Relaxed structures from a DFT study of Si on In's site at the In core of the perfect 60° dislocation in InP (F-43m)

They can include metastable forms and reference structures, such as a clean host or a free molecule. Learned potentials proposed many of the starting structures, and made any amorphous part.

The defect in the dipole's cell (In287P288Si, charge -1), relaxed in r2SCAN:
576
Lattice="19.6787 -20.5315 -0.9592 23.5939 20.5315 0.4259 0 0 16.707" pbc="T T T"
P 25.755 -0.463 -0.29
In 28.109 0.446 -0.291
P 23.925 -3.847 -0.053
In 19.05 -2.974 -0.062
P 16.709 -3.883 0.04
In 26.336 -2.98 -0.041
P 21.707 -7.257 0.125
P 29.087 -7.178 0.145
In 24.113 -6.404 0.095
P 31.559 -3.537 0.112
P 21.524 -17.531 0.202
In 23.981 -16.657 0.198
P 24.141 -14.089 0.221
In 26.586 -13.252 0.23
P 26.643 -10.666 0.194
In 21.775 -9.815 0.199
In 29.077 -9.789 0.222
In 16.904 -6.422 0.206
In 31.51 -6.189 0.203
P 11.419 -0.638 0.235
In 16.824 -16.675 0.255
P 16.951 -14.125 0.327
In 19.345 -13.239 0.257
P 19.376 -10.685 0.257
In 14.621 -9.856 0.392
P 14.55 -7.326 0.405
In 12.061 -3.091 0.449
In 34.158 -2.789 0.434
P 12.244 -10.723 0.53
In 9.825 -6.625 0.637
P 42.162 -0.468 0.567
In 37.488 0.45 0.611
P 38.027 2.96 0.738
P 7.411 -7.343 0.763
P 9.802 -4.136 0.796
P 34.988 -0.266 0.772
In 5.358 -2.938 0.925
In 33.426 4.026 0.908
In 35.856 7.293 0.875
P 33.453 6.537 1.008
P 6.043 -0.451 1.134
In 1.334 0.466 1.095
In 31.606 0.76 1.139
In 31.016 10.669 1.106
In 8.576 0.383 1.16
P 9.216 2.899 1.193
P 31.062 3.263 1.213
In 28.65 7.36 1.215
P 28.611 9.885 1.225
In 11.797 3.612 1.284
P 11.774 6.26 1.261
P 26.305 6.418 1.33
In 14.188 7.22 1.329
P 14.205 9.837 1.263
P 21.483 9.816 1.347
In 16.642 10.686 1.326
In 23.884 10.692 1.316
P 16.723 13.27 1.318
P 23.949 13.25 1.342
In 26.344 14.151 1.297
In 26.457 3.867 1.387
P 19.112 6.396 1.395
In 21.52 7.252 1.387
In 19.171 14.1 1.36
P 19.401 16.662 1.412
P 26.543 16.701 1.386
In 21.861 17.547 1.425
P 14.923 -0.555 1.475
P 16.856 2.958 1.457
P 24.105 2.961 1.505
In 19.264 3.828 1.493
In 17.264 0.406 1.644
P 22.152 -0.462 1.748
P 29.414 -0.334 1.839
In 24.519 0.426 1.758
P 20.275 -3.854 2.047
In 22.658 -2.989 2.011
P 27.67 -3.787 2.08
In 15.499 -3.008 2.11
In 30.09 -2.812 2.122
P 25.371 -7.239 2.195
In 20.479 -6.405 2.207
In 27.792 -6.36 2.213
P 17.945 -17.569 2.336
In 20.362 -16.659 2.296
P 20.525 -14.1 2.339
In 22.942 -13.231 2.309
P 22.99 -10.665 2.289
P 30.276 -10.716 2.322
In 18.174 -9.838 2.35
In 25.412 -9.811 2.275
P 18.101 -7.288 2.294
P 32.725 -7.148 2.307
In 15.773 -13.272 2.424
In 35.194 -6.366 2.437
P 15.793 -10.727 2.467
In 13.359 -6.489 2.506
P 13.22 -3.967 2.516
P 35.389 -3.789 2.471
In 37.91 -2.987 2.544
In 11.045 -9.922 2.633
Si 33.912 0.722 2.605
P 11.013 -7.413 2.707
P 38.604 -0.491 2.665
In 41.043 0.431 2.66
In 36.903 3.844 2.827
In 6.286 -6.451 2.87
In 8.775 -3.18 2.913
P 34.511 2.921 2.925
P 36.978 6.383 2.945
P 6.374 -3.914 2.995
In 32.243 7.349 3.101
P 2.456 -0.429 3.181
In 4.925 0.46 3.219
P 5.484 2.992 3.246
P 32.219 9.866 3.177
P 9.527 -0.737 3.279
In 7.993 3.798 3.277
In 29.889 4.07 3.273
P 8.106 6.384 3.283
P 29.842 6.585 3.304
In 10.57 7.195 3.336
In 27.441 10.728 3.326
In 13.002 10.761 3.335
In 13.561 0.258 3.44
P 13.139 2.843 3.396
P 15.451 6.376 3.434
In 25.113 7.276 3.421
P 17.858 9.821 3.422
P 25.064 9.829 3.4
In 20.281 10.669 3.437
P 20.363 13.235 3.445
P 27.478 13.266 3.375
In 22.781 14.112 3.439
P 27.62 3.026 3.51
In 15.555 3.787 3.513
P 22.73 6.397 3.482
In 17.873 7.242 3.474
P 23.011 16.669 3.506
In 25.432 17.589 3.487
P 20.514 2.97 3.603
In 22.898 3.841 3.578
P 18.539 -0.457 3.778
In 20.913 0.425 3.802
In 28.096 0.52 3.81
P 25.762 -0.45 3.877
P 23.929 -3.841 4.125
In 19.048 -2.976 4.115
In 26.339 -2.968 4.131
P 16.707 -3.887 4.217
P 21.708 -7.256 4.302
P 29.086 -7.179 4.317
In 24.113 -6.401 4.271
P 31.554 -3.548 4.257
P 21.521 -17.533 4.379
In 16.793 -16.683 4.423
In 23.979 -16.658 4.375
P 24.14 -14.09 4.397
In 26.585 -13.253 4.406
In 19.336 -13.243 4.43
P 19.374 -10.687 4.433
P 26.643 -10.666 4.37
In 21.773 -9.816 4.374
In 29.077 -9.79 4.396
In 16.901 -6.426 4.381
In 31.51 -6.198 4.367
P 11.422 -0.638 4.413
P 16.941 -14.131 4.502
In 34.159 -2.808 4.496
P 34.857 -0.259 4.499
In 14.614 -9.866 4.566
P 14.547 -7.334 4.579
In 12.062 -3.092 4.626
P 12.237 -10.74 4.701
P 42.156 -0.469 4.742
In 37.406 0.448 4.689
In 9.825 -6.625 4.814
P 7.411 -7.344 4.941
P 37.985 2.954 4.916
P 9.802 -4.136 4.973
In 35.844 7.272 5.048
In 5.359 -2.939 5.103
In 33.431 3.966 5.061
P 33.444 6.489 5.141
P 6.05 -0.454 5.31
In 8.581 0.383 5.337
In 1.33 0.465 5.273
P 31.054 3.205 5.335
In 31.017 10.668 5.283
P 9.218 2.899 5.37
P 11.775 6.261 5.437
In 28.648 7.369 5.402
P 14.206 9.837 5.438
P 28.611 9.891 5.41
In 11.798 3.612 5.461
P 26.302 6.431 5.517
In 14.188 7.22 5.505
P 21.484 9.814 5.527
In 16.641 10.689 5.503
In 23.884 10.69 5.496
P 23.95 13.247 5.521
P 16.721 13.276 5.488
In 19.171 14.099 5.534
In 26.345 14.149 5.478
P 16.856 2.958 5.635
In 26.439 3.884 5.588
P 19.112 6.394 5.574
In 21.519 7.252 5.568
P 19.401 16.659 5.59
P 26.545 16.699 5.565
In 21.86 17.545 5.6
P 14.922 -0.556 5.653
P 24.097 2.964 5.689
In 19.265 3.828 5.672
In 17.262 0.405 5.823
P 22.16 -0.457 5.927
In 24.528 0.431 5.928
P 29.282 -0.43 5.953
In 31.386 0.843 6.139
P 20.279 -3.849 6.224
In 22.661 -2.984 6.188
P 27.673 -3.8 6.255
In 15.498 -3.009 6.287
In 30.117 -2.887 6.305
P 25.369 -7.242 6.371
In 20.484 -6.399 6.384
In 27.791 -6.373 6.389
P 17.925 -17.571 6.503
In 20.347 -16.661 6.466
P 20.518 -14.102 6.512
In 22.936 -13.233 6.484
P 22.987 -10.667 6.464
P 30.278 -10.713 6.497
In 18.184 -9.825 6.526
In 25.41 -9.815 6.45
P 18.106 -7.278 6.47
P 32.725 -7.141 6.477
In 15.797 -13.242 6.604
P 15.803 -10.703 6.644
In 35.189 -6.331 6.592
P 35.365 -3.735 6.602
In 13.358 -6.493 6.681
P 13.221 -3.971 6.692
In 37.897 -2.974 6.71
In 11.046 -9.93 6.808
P 38.52 -0.463 6.783
In 40.991 0.434 6.809
In 34.026 0.668 6.845
P 11.013 -7.42 6.882
In 6.286 -6.453 7.049
In 36.936 3.911 7.026
In 8.774 -3.181 7.091
P 37.006 6.438 7.127
P 6.373 -3.916 7.174
P 34.551 3.138 7.153
In 32.268 7.318 7.261
P 32.224 9.841 7.342
P 2.466 -0.432 7.351
In 4.931 0.46 7.393
P 5.486 2.992 7.42
P 9.525 -0.738 7.458
In 7.995 3.799 7.452
In 29.919 4.046 7.455
P 8.107 6.386 7.458
P 29.863 6.556 7.468
In 10.571 7.196 7.511
In 27.442 10.726 7.514
In 13.004 10.765 7.509
In 13.558 0.257 7.617
P 13.139 2.842 7.573
P 15.45 6.376 7.611
In 25.112 7.281 7.609
P 17.857 9.82 7.597
P 25.063 9.833 7.584
In 20.28 10.67 7.614
P 20.361 13.235 7.621
P 27.478 13.265 7.559
In 22.779 14.112 7.616
P 27.641 3.012 7.683
In 15.554 3.787 7.69
P 22.73 6.399 7.665
In 17.872 7.242 7.651
P 23.01 16.668 7.682
In 25.431 17.589 7.663
P 20.514 2.973 7.785
In 22.897 3.843 7.766
P 18.542 -0.454 7.955
In 20.917 0.428 7.981
In 28.086 0.506 8.017
P 25.762 -0.464 8.055
P 23.932 -3.843 8.301
In 19.05 -2.973 8.292
In 26.347 -2.983 8.313
In 24.115 -6.402 8.448
P 16.709 -3.882 8.394
P 21.519 -17.531 8.546
In 23.977 -16.657 8.547
P 26.642 -10.667 8.546
P 21.709 -7.254 8.478
P 29.087 -7.183 8.495
In 31.514 -6.211 8.549
P 31.572 -3.56 8.453
In 16.802 -16.682 8.605
P 24.139 -14.089 8.571
In 26.585 -13.253 8.581
In 19.342 -13.241 8.608
P 19.377 -10.685 8.61
In 21.776 -9.814 8.552
In 29.077 -9.794 8.573
In 16.904 -6.421 8.559
P 11.42 -0.641 8.592
P 16.948 -14.128 8.681
In 14.618 -9.857 8.745
In 34.202 -2.877 8.725
P 14.549 -7.326 8.758
In 12.061 -3.095 8.801
P 12.241 -10.726 8.882
P 42.152 -0.464 8.878
P 35.012 -0.404 8.911
In 37.481 0.437 8.914
In 9.825 -6.63 8.989
P 7.413 -7.357 9.113
P 9.802 -4.141 9.149
P 37.998 2.959 9.102
In 35.85 7.287 9.236
In 5.356 -2.939 9.281
In 33.442 4.026 9.288
In 1.328 0.468 9.429
P 33.441 6.539 9.35
P 6.043 -0.453 9.491
In 8.575 0.383 9.515
P 9.216 2.898 9.547
P 31.087 3.169 9.525
In 31.023 10.653 9.451
In 11.797 3.612 9.637
P 11.774 6.261 9.614
In 28.67 7.331 9.582
P 14.204 9.839 9.613
P 28.621 9.861 9.583
P 16.712 13.287 9.647
P 26.312 6.417 9.691
In 14.187 7.221 9.681
In 21.517 7.256 9.747
P 21.48 9.819 9.706
In 16.637 10.698 9.67
In 23.88 10.694 9.677
P 23.946 13.252 9.702
In 19.164 14.106 9.705
In 26.34 14.155 9.656
P 26.54 16.704 9.744
P 14.922 -0.554 9.83
P 16.856 2.96 9.812
In 26.464 3.871 9.777
P 19.11 6.4 9.753
P 19.392 16.668 9.754
In 21.854 17.55 9.771
P 24.115 2.961 9.865
In 19.263 3.832 9.852
In 17.263 0.408 10
P 22.167 -0.457 10.103
P 29.332 -0.412 10.141
In 24.538 0.428 10.115
P 20.281 -3.847 10.4
P 27.68 -3.798 10.437
In 22.664 -2.984 10.366
In 31.464 0.822 10.429
P 25.373 -7.24 10.549
In 15.499 -3.006 10.464
In 30.124 -2.884 10.49
In 20.364 -16.656 10.643
P 22.992 -10.664 10.641
In 25.413 -9.813 10.628
P 18.107 -7.276 10.647
In 20.486 -6.398 10.561
In 27.796 -6.372 10.569
P 17.949 -17.563 10.68
P 20.528 -14.098 10.689
In 22.944 -13.229 10.661
P 30.275 -10.719 10.675
In 18.187 -9.823 10.703
P 32.723 -7.154 10.661
In 15.802 -13.239 10.782
P 15.806 -10.701 10.822
In 35.197 -6.381 10.787
P 35.392 -3.809 10.818
In 13.359 -6.489 10.86
P 13.221 -3.967 10.869
In 37.908 -2.986 10.895
In 11.046 -9.924 10.989
P 38.639 -0.495 10.959
In 41.068 0.436 10.981
P 11.014 -7.415 11.061
In 34.113 0.649 11.113
In 6.289 -6.459 11.221
In 36.942 3.913 11.211
P 6.375 -3.921 11.347
In 8.775 -3.183 11.266
P 37.012 6.441 11.309
P 34.559 3.143 11.359
P 2.44 -0.422 11.528
In 32.257 7.345 11.464
P 32.219 9.862 11.53
P 9.525 -0.739 11.633
In 4.913 0.461 11.57
P 5.479 2.992 11.595
In 7.99 3.797 11.629
P 8.104 6.383 11.635
P 13.138 2.844 11.75
In 29.961 3.994 11.682
P 29.874 6.517 11.654
In 10.568 7.193 11.689
In 27.445 10.724 11.676
In 13 10.756 11.689
P 27.48 13.262 11.727
In 13.559 0.259 11.793
P 15.448 6.38 11.788
P 22.734 6.397 11.837
In 17.868 7.255 11.827
In 25.118 7.273 11.783
P 17.848 9.837 11.774
P 25.067 9.827 11.756
In 20.274 10.679 11.791
P 20.35 13.247 11.798
In 22.77 14.121 11.793
In 25.423 17.595 11.84
P 27.659 2.997 11.868
In 15.553 3.79 11.867
In 22.906 3.84 11.94
P 22.999 16.679 11.859
P 20.52 2.973 11.958
P 18.544 -0.453 12.13
P 25.779 -0.462 12.236
In 20.919 0.428 12.155
In 28.118 0.488 12.222
P 23.933 -3.842 12.478
In 19.05 -2.972 12.468
In 26.348 -2.982 12.495
In 24.116 -6.401 12.626
P 16.709 -3.882 12.57
P 31.58 -3.559 12.634
P 21.521 -17.53 12.728
In 23.978 -16.657 12.727
P 26.643 -10.667 12.724
In 21.779 -9.812 12.729
P 21.711 -7.253 12.655
P 29.088 -7.183 12.675
In 16.904 -6.421 12.735
In 31.515 -6.206 12.729
In 16.823 -16.676 12.782
P 24.14 -14.089 12.75
In 26.585 -13.254 12.759
In 19.351 -13.238 12.785
P 19.38 -10.682 12.786
In 29.077 -9.794 12.751
P 11.42 -0.638 12.768
P 16.959 -14.123 12.856
In 14.617 -9.858 12.922
P 14.549 -7.327 12.934
In 34.217 -2.895 12.909
In 12.062 -3.092 12.979
P 12.24 -10.729 13.06
P 35.198 -0.482 13.08
P 42.141 -0.457 13.095
In 37.607 0.431 13.068
In 9.825 -6.626 13.168
P 7.412 -7.348 13.294
P 9.803 -4.137 13.326
P 38.027 2.963 13.276
In 35.842 7.283 13.413
In 5.357 -2.94 13.453
In 33.409 4.013 13.48
P 33.434 6.531 13.536
In 1.32 0.469 13.625
In 31.019 10.663 13.639
P 6.04 -0.452 13.661
In 8.573 0.382 13.689
P 9.214 2.898 13.722
In 28.662 7.348 13.74
P 31.092 3.079 13.762
In 11.796 3.613 13.814
P 11.773 6.261 13.791
P 14.204 9.84 13.795
P 28.616 9.874 13.75
In 23.882 10.694 13.846
In 26.342 14.153 13.826
P 19.11 6.399 13.923
P 26.314 6.408 13.865
In 14.187 7.222 13.86
In 21.518 7.255 13.919
P 21.481 9.819 13.877
In 16.636 10.7 13.863
P 16.708 13.29 13.861
P 23.946 13.253 13.871
In 19.161 14.107 13.892
P 19.391 16.67 13.95
P 26.541 16.703 13.914
P 14.923 -0.554 14.005
P 16.856 2.96 13.987
P 24.118 2.962 14.04
In 19.264 3.831 14.023
In 26.476 3.856 13.96
In 21.851 17.556 13.957
In 17.263 0.407 14.175
P 22.168 -0.456 14.277
P 29.341 -0.411 14.345
In 24.54 0.427 14.289
In 22.662 -2.984 14.541
P 20.279 -3.847 14.576
P 27.675 -3.804 14.616
In 15.499 -3.006 14.64
P 25.369 -7.244 14.726
In 20.486 -6.398 14.737
In 27.79 -6.373 14.746
In 30.116 -2.865 14.661
In 20.364 -16.658 14.825
In 22.942 -13.231 14.84
P 22.989 -10.666 14.819
In 25.411 -9.816 14.805
P 18.108 -7.275 14.824
P 32.723 -7.14 14.846
In 31.518 0.717 14.81
P 17.948 -17.567 14.864
P 20.525 -14.1 14.87
P 30.277 -10.714 14.854
In 18.188 -9.822 14.879
In 15.808 -13.237 14.954
P 15.808 -10.699 14.997
In 13.36 -6.488 15.036
In 35.187 -6.339 14.995
P 13.222 -3.967 15.046
P 35.365 -3.747 15.059
In 37.898 -2.974 15.082
In 11.046 -9.922 15.164
P 11.015 -7.413 15.238
P 38.58 -0.476 15.216
In 41.029 0.434 15.202
In 34.196 0.621 15.165
In 6.286 -6.451 15.399
In 8.774 -3.181 15.443
In 36.949 3.916 15.378
P 6.373 -3.914 15.524
P 34.578 3.128 15.519
P 37.02 6.442 15.48
In 32.252 7.342 15.645
P 2.454 -0.427 15.707
In 4.923 0.461 15.746
P 32.222 9.861 15.712
P 9.524 -0.737 15.809
P 5.483 2.993 15.774
In 7.993 3.798 15.806
In 29.946 4.057 15.809
P 8.106 6.385 15.813
P 29.852 6.57 15.823
In 27.443 10.725 15.85
P 13.138 2.843 15.926
In 10.57 7.196 15.867
In 25.116 7.276 15.949
P 25.064 9.829 15.928
In 13.002 10.766 15.868
P 27.478 13.264 15.902
In 13.559 0.259 15.969
P 27.673 2.979 16.044
In 15.554 3.788 16.043
P 15.449 6.377 15.965
P 22.733 6.397 16.01
In 17.872 7.243 16.003
P 17.857 9.822 15.951
In 20.28 10.673 15.966
P 20.359 13.239 15.974
In 22.777 14.116 15.968
P 23.007 16.674 16.034
In 25.43 17.591 16.016
P 20.514 2.972 16.131
In 22.899 3.839 16.109
P 18.542 -0.455 16.306
In 20.916 0.427 16.328
